DFT results

Q: What does r2SCAN on PBEsol geometries give for Zn randomly substituted for Co in CoSi2 [No. 225] (5.8 per 100 lattice sites, or 17% of the Co sites)?
A: The rough share of the projected density of states at the Fermi level (on Co) is 67 %, the rough share of the projected density of states at the Fermi level (on Si) is 28 % and the rough share of the projected density of states at the Fermi level (on Zn) is 5 %.